First-principles data

According to r²SCAN, ScInS2 (R-3m) has a modulus of rigidity (G) of 29.6 GPa, an elastic modulus (E) of 74.7 GPa, a Poisson's ratio (μ) of 0.26, a density ρ of 4.10 g/cm^3, a modulus of hydrostatic compression of 52.6 GPa and a universal elastic anisotropy (AU) of 0.67.

According to r2SCAN+rVV10, C6H10N4O8S2Zn (P-1) has a modulus of rigidity (G) of 14.9 GPa, an elastic modulus (E) of 38.7 GPa, a Poisson's ratio (μ) of 0.30, a density ρ of 2.19 g/cm^3, a modulus of hydrostatic compression of 31.0 GPa and a universal elastic anisotropy (AU) of 1.7.